First-principles data

non-spin-polarized r2SCAN+rVV10//rev-vdW-DF2 in VASP run on reaction Hacac* → acac* + H* on CoSi2(110), Hacac: acetylacetone (enol), acac: acetylacetonate (remark: the same calculation in rev-vdW-DF2 missed its lab check; these minima needn't be the lowest) finished: forward barrier height from the neighboring reactant-side minimum to the saddle point = 0.443 eV, reverse activation barrier from the local minimum immediately after the transition state = 1.020 eV